DFT results

- CaMgCl4 (space group P2/m, No. 10): HSE theoretical band gap 6.4 eV